Simulation summary

crystal & space group & system & functional & remark & result \\
\hline
ZnTe & - & Mo interstitial migration, neutral & RPA+ on r2SCAN's orbitals & The search reached its limit of time before it had tried every likely hop, so a lower path is likelier than usual; At the highest saddle the closed shell isn't the lowest electronic state; If the spin changes on the way, to 4 unpaired electrons, the barrier in r2SCAN could be as low as 0.58 eV; If the spin changes on the way, to 4 unpaired electrons, the barrier in HSE06 could be as low as 0.59 eV; If the spin changes on the way, to 2 unpaired electrons, the barrier in r2SCAN in the smaller cell could be as low as 1.16 eV; this method missed its lab check & migration barrier (in all three dimensions) 1.99 eV \\
NiAl2O4 & P4122 & (110) surface, ending in half a plane of Al over Ni2Al2O6 & r2SCAN+U & - & outer atoms move out from slab middle (Al) -1.20 Å \\
TiV$_{15}$O$_{24}$ & P1 & - & r2SCAN+U & - & nearest neighbours (Ti–O) 1.88 Å; nearest neighbours (V–O) 1.92 Å \\
Y3GaC & Pm-3m & (210) surface, ending in half a plane of YGa over Y2C & r2SCAN meta-GGA & - & outer atoms move out from slab middle (Y) -0.41 Å; outer atoms move out from slab middle (Ga) -0.67 Å \\
CaSn$_{2}$O$_{5}$ & P-1 & (001) facet, O-terminated, with O and Ca beneath, from the bulk band edges & r2SCAN meta-GGA & - & ionization potential 7.23 eV \\
Y$_{2}$C$_{3}$ & I-43d & silicon dissolved at low concentration & r2SCAN meta-GGA & it replaces C; with a chemical potential of -0.32 eV for the replaced atom & heat of solution from its element 0.95 eV \\
TiSe3 & P21/m & neutral Se vacancy, site 2e at 0.61 0.25 0.83, Se-rich & r2SCAN+rVV10 & - & formation energy 0.32 eV \\
Al$_{4}$SiO$_{8}$ & C2/m & vacant Al site ($\mathrm{Vac_{Al}}$), Wyckoff position 4i (0.46, 0, 0.28), at the chemical potential limit that most favours the defect & r2SCAN with HSE06 band edges & - & formation energy with Fermi level in mid gap 1.04 eV \\
NbMoO$_{4}$ & Cmmm & (010) facet, O-terminated, with NbMoO$_{2}$ beneath, from the bulk band edges & r2SCAN+U & - & electron affinity 4.60 eV \\
SrAl2(PO4)2F2 & P212121 & neutral O vacancy, site 4a at 0.21 0.53 0.95, O-rich & r2SCAN meta-GGA & - & unrelaxed formation energy 5.71 eV; change of net moment 0.0 μB \\
α-LaS$_{2}$ & P2$_{1}$/c & (001) facet, LaS-terminated, with S beneath, from the bulk band edges & r2SCAN meta-GGA & - & electron affinity 3.44 eV \\
Cr$_{2}$AlC MAX phase & - & palladium dissolved at low concentration & r2SCAN meta-GGA & it replaces Al; with a chemical potential of -0.51 eV for the replaced atom & heat of solution from its element -0.14 eV \\